non-crystalline As2Se3, one NH3 molecule, at the TS, bottleneck of one cell, d(center–nearest atom) = 2.41 Å in the unperturbed host, guest–host d_min = 2.35 Å for H···Se | r2SCAN+rVV10 (remark: a learned potential made the glass; a lower path may be missing) | highest harmonic frequency of the guest (host atoms fixed): 3540 cm⁻¹ | guest harm. vib. freq. (2nd highest, glass fixed): 3490 cm⁻¹ | 3rd highest guest harmonic frequency in the frozen-host approximation: 3340 cm⁻¹ | 4th highest harmonic vibrational wavenumber of the guest in the rigid glass: 1600 cm⁻¹ | 5th highest harmonic vibrational wavenumber of the guest in the rigid glass: 1580 cm⁻¹ | 6th highest harmonic vibrational wavenumber of the guest in the rigid glass: 1090 cm⁻¹